According to rVV10, a neutral vacancy on the gallium sublattice (site 1 of 6) in Ga2TeS (space group Cm, monoclinic) (36-atom cell, from the pure elements) has a formation energy of 2.13 eV.
According to SCAN+rVV10, a neutral vacancy on the sulfur sublattice (site 2 of 2) in Sn4S6SeTe (space group R3m, rhombohedral) (24-atom cell, from the pure elements) (remark: doubtful: it includes the strain energy of another functional's geometry) has a formation energy of 1.70 eV.